First-principles data

We ran r2SCAN on a Ga atom (bonded to 4 O; 3.35 Å from the defect) at an O vacancy holding one H (charge -1; as H on metal; the missing O was bonded to 2 In and 1 Zn; nearest metals In at 1.9 Å, Zn at 2.2 Å, In at 2.2 Å, Ga at 3.3 Å and Ga at 3.6 Å) in amorphous InGaZnO4 (remark: not checked against measurements; a learned potential made the glass; it may ionize in a larger cell; metals trap two of the electrons, and in HSE06 such forms are almost never as stable as charge +1; includes a lasting rearrangement of the glass; without the cell's charged background, about 0.2 eV higher per unit of positive charge; with the core hole its sign may differ) and found that its initial-state gallium 1s core-electron binding energy minus its mean value in the film without defects is -0.29 eV and its initial-state chemical shift of the Ga 1s XPS binding energy from the same atom's defect-free value is -0.03 eV.